Simulation summary

Q: What does r2SCAN on HSE06 geometries give for Au on Ga's site in zinc-blende GaAs (F-43m) (charge +1, spin 3/2, about C3v symmetry, nucleus: As with 4 Ga at 2.45 to 2.46 Å, 6.17 Å from the atom with the most spin, mean of 3 alike) (remark: the ground state is unsure)?
A: The quadrupole coupling eQVzz/h of ⁷⁵As is 8.64 MHz and the net spin on the atom (in its Voronoi cell) is 0.038 electrons.